We ran r2SCAN on Y5Au4Ga [P4/mmm] and found that its lightness (L*) is 76, its CIELAB red-green coordinate a* is 0.00, its CIE b* is 10 and its CIELAB chroma C* is 10.
When CuCrF₅ [#12] is calculated with r²SCAN+U, the shortest Cu–F distance is 1.87 Å and the shortest Cr–F distance is 1.89 Å.
When CsNaNbBr₆ [#163] is calculated with r²SCAN+rVV10, the atomic volume is 38.7 Å3/atom.
When LiO₂ [#14] is calculated with r2SCAN, the Vzz(Li) is 0.16 ×10²¹ V/m², the η of the EFG at Li is 0.43, the size of the Li NMR quadrupolar coupling CQ is 0.153 MHz and the highest ν_NQR(Li) is 0.079 MHz.
We ran r²SCAN+rVV10 on C15H10N2OS [P-1] and found that its average electron effective mass is 26.00 m0.
When Mn₂Fe(CN)₆ [#162] is calculated with HSE06, the computed electronic band gap is 4.89 eV.
We ran r2SCAN on Sc3GeN [Pm-3m] (remark: metallic, and in good metals electrons carry most of the heat) and found that its bulk modulus divided by modulus of rigidity is 1.40, its longitudinal sound velocity is 7.31 km/s, its sound velocity vT (shear mode) is 4.42 km/s, its average speed of sound is 4.88 km/s, its T_Debye is 572 K and its minimum lattice thermal conductivity is 1.4 W m⁻¹ K⁻¹.
When C₆H₁₆BrN [#4] is calculated with r²SCAN+rVV10, the Bader partial charge averaged over C sites is 0.08 e, the Bader partial charge averaged over H sites is 0.09 e, the Bader partial charge averaged over N sites is -1.10 e and the Bader partial charge averaged over Br sites is -0.74 e.
When InHf₃F₁₅ [#167] is calculated with r²SCAN + SOC, the bandgap (r2SCAN, SOC included) is 7.03 eV.
When Sc₆AuIn₅ [#65] is calculated with r2SCAN, the Bader partial charge averaged over Sc sites is 1.33 e, the Bader partial charge averaged over Au sites is -1.88 e and the Bader partial charge averaged over In sites is -1.23 e.
We ran r2SCAN on LaB₁₂H₁₂ [#159] and found that its ΔE_hull is 0.0 meV per atom, its energy of cohesion is 4.56 eV/atom and its mass density is 1.90 g/cc.
When CaMg₂(PO₄)₂ [#147] is calculated with r²SCAN shifted to the HSE06 gap, the long-wavelength refractive index is 1.54, the high-frequency dielectric constant ε∞ is 2.38, the real refractive index (589 nm) is 1.55, the static electronic birefringence is 0.001, the optical birefringence at 589 nm is 0.001 and the Abbe number Vd is 78.
When Mg4In4Ga [I4/mmm] is calculated with r2SCAN, the elastic shear modulus is 13.8 GPa, the Young's modulus is 37.8 GPa, the transverse contraction ratio is 0.37, the mass density is 5.11 g/cc, the modulus of hydrostatic compression is 46.8 GPa and the elastic anisotropy (universal index) is 0.22.
When Zr3TiAu4 [P4mm] is calculated with r2SCAN, the ratio of absorption cross-section to particle volume for a small sphere suspended in water at wavelengths of 400 to 700 nm is 13 μm²/μm³ and the ratio of absorption cross-section to particle volume for a small sphere suspended in water at wavelengths of 700 to 1350 nm is 4.5 μm²/μm³.
When TbDyCu₂O₂Se₂ [#99] is calculated with r2SCAN, the conduction-band density-of-states effective mass is 0.27 m0, the Nc at 300 K is 3.6e+18 per cm³, the E_CB2 − E_CB1 is 0.55 eV, the effective mass (holes) is 0.84 m0, the mh* (DOS) is 2.4 m0 and the VB effective density of states at 300 K is 9.6e+19 per cm³.
We ran r2SCAN on La₂AgAl₄Si₃ [#115] and found that its n(La 5d) per atom summed over filled states is 2.4, its La 5d-band center vs. EF (occupied states) is -2.63 eV, its n(La 4f) per atom summed over filled states is 0.2, its La 4f-band center vs. EF (occupied states) is -1.57 eV, its n(Ag 4d) per atom summed over filled states is 9.7 and its Ag 4d-band center vs. EF (occupied states) is -6.03 eV.